LiMgH₃ [No. 161]; r²SCAN+D3(BJ); formation enthalpy: -0.4 eV per atom